{"compound": "MnSn4", "space_group": "Im-3m", "method": "DFT-PBEsol", "ΔE_f [eV atom⁻¹]": 0.07}
{"compound": "Li2Lu2STe3", "space_group": "C2, #5", "method": "MACE-MPA-0 (machine-learned potential)", "ΔE_f [eV atom⁻¹]": -1.21}
{"compound": "ScAuS2", "space_group": "P3m1, #156", "method": "DFT (r2SCAN)", "ΔE_f [eV atom⁻¹]": -1.26}
{"compound": "WRh2Cu", "space_group": "I4/mmm, #139", "method": "PET-OMat-S (machine-learned potential)", "ΔE_f [eV atom⁻¹]": -0.15}
{"compound": "Sc4Bi3Te", "space_group": "Cmmm, #65", "method": "DFT (r2SCAN)", "ΔE_f [eV atom⁻¹]": -0.98}
{"compound": "LaMnAs", "space_group": "P4/nmm, #129", "method": "r2SCAN+D3(BJ)", "remark": "doubtful", "ΔE_f [eV atom⁻¹]": -0.95}
{"compound": "Ga6PAs5", "space_group": "P3m1, #156", "method": "DFT-PBEsol", "ΔE_f [eV atom⁻¹]": -0.31}
{"compound": "Hf3ZrN2S2", "space_group": "P3m1, #156", "method": "MACE-MPA-0 (machine-learned potential)", "ΔE_f [eV atom⁻¹]": -1.59}
{"compound": "B4N3P", "space_group": "Pm, #6", "method": "DFT (LDA)", "remark": "doubtful: it includes the strain energy of another functional's geometry", "ΔE_f [eV atom⁻¹]": -1.03}
{"compound": "YInGaAlSb4", "space_group": "Pm, #6", "method": "PET-OMAD-S (machine-learned potential)", "ΔE_f [eV atom⁻¹]": -0.16}
{"compound": "TaCo3", "space_group": "I4/mmm, #139", "method": "DFT-PBEsol", "ΔE_f [eV atom⁻¹]": -0.18}
{"compound": "LaPdAs", "space_group": "I41md, #109", "method": "DFT-PBEsol", "ΔE_f [eV atom⁻¹]": -1.22}
{"compound": "Ta2Nb2CN", "space_group": "Pm, #6", "method": "PET-OMAD-S (machine-learned potential)", "ΔE_f [eV atom⁻¹]": -0.80}
{"compound": "CsRbThSnS4", "space_group": "P2/m, #10", "method": "DFT-PBEsol", "ΔE_f [eV atom⁻¹]": -1.40}
{"compound": "LaCo5Al2", "space_group": "I4/mmm, #139", "method": "hybrid DFT (HSE06)", "remark": "doubtful", "ΔE_f [eV atom⁻¹]": -0.08}
{"compound": "B5N4P", "space_group": "I-4, #82", "method": "DFT (r2SCAN)", "ΔE_f [eV atom⁻¹]": -0.77}